DFT results

4H-SiC, Ru replacing C (Ru_C), 4H phase at 300 K, k-type C position, uncharged, defect conc. 1E20/cm3, relaxation-time approx. | HSE06 (partly with r2SCAN force constants) + T-matrix and Boltzmann transport (remark: the same calculation in r2SCAN missed its lab check; from a small supercell, whose images affect the defect strongly; rough, as it relaxed to another structure than r2SCAN's; that move may be an artifact of one k-point) | frequency below which phonons contribute 50% of κL 2.1 THz | phonon mean free path at 50% cumulative thermal conductivity 1500 nm
zinc-blende GeSi, interstitial Na atom (Naᵢ), single-mode RTA at T = 300 K, ordered approximant, net defect charge +1 e, 1×10²⁶ defects/m³, e-ph scattering omitted | PBEsol (partly with r2SCAN force constants) + T-matrix and Boltzmann transport (remark: the same calculation in r2SCAN missed its lab check on dopants that give free carriers; the real, disordered material conducts heat much less well) | frequency below which phonons contribute 50% of κL 1.6 THz | phonon mean free path at 50% cumulative thermal conductivity 1000 nm
MgO, Au replacing Mg (Au_Mg), defects of charge -1 at 1×10²⁰ cm⁻³, 300 K, single-mode relaxation time approximation, no scattering by free electrons or holes | HSE06 (partly with r2SCAN force constants) + T-matrix and Boltzmann transport (remark: the same calculation in r2SCAN missed its lab check on dopants that give free carriers; the defect's scattering is probably a little low; may not be converged in the phonon mesh) | frequency below which phonons contribute 50% of κL 6.8 THz | phonon mean free path at 50% cumulative thermal conductivity 24 nm
cubic diamond (C), substitutional Al impurity (Al_C), defects of charge -1 at 1×10²⁰ cm⁻³, 300 K, single-mode relaxation time approximation, no scattering by free electrons or holes | HSE06 (partly with r2SCAN force constants) + T-matrix and Boltzmann transport (remark: the same calculation in r2SCAN missed its lab check on dopants that give free carriers) | frequency below which phonons contribute 50% of κL 5.5 THz | phonon mean free path at 50% cumulative thermal conductivity 1900 nm